First-principles data

DD-PBE0 on HSE06 geometries gives the point defect Be(Si) in diamond cubic Si (charge -1, spin 1/2, about Cs symmetry, nucleus: Si with 4 Si at 2.36 to 2.37 Å, 5.8 Å from the atom with the most spin) (remark: probably depends on the cell's size; the isotropic part lacks core polarization) an A_iso(²⁹Si) of -6.88 MHz and a ²⁹Si anisotropic hyperfine parameter b (with A∥ = a + 2b) of -3.86 MHz.
HSE06 predicts that F on C's site next to Ge on Si's site in 4H-SiC [P63mc] (4H polytype, charge 0, spin 1/2, on the hexagonal site of Si and the quasi-cubic site of C, about C1 symmetry, nucleus: Si with 4 C at 1.89 to 1.90 Å, 2.66 Å from the atom with the most spin) (remark: the isotropic part lacks core polarization) has an A_iso(²⁹Si) of -17.7 MHz and a ²⁹Si anisotropic hyperfine parameter b (with A∥ = a + 2b) of -1.91 MHz.